Computed values

With r2SCAN+rVV10, we obtain for rhombohedral YInTeSe [R3m, rhombohedral] a theoretical band gap of 0.47 eV. With r2SCAN+rVV10, we obtain for hexagonal Zr4B2SbTe [P-6m2, hexagonal] a ΔH_f of -0.87 eV/atom. With DFT-r2SCAN, we obtain for rhombohedral LaBN2 [R-3m, rhombohedral] a theoretical E_g^dir of 3.56 eV. With DFT-r2SCAN, we obtain for tetragonal Ba3Cu2(CN2)N2 [P-4m2, tetragonal] a magnetic moment of 0.00 μB/atom.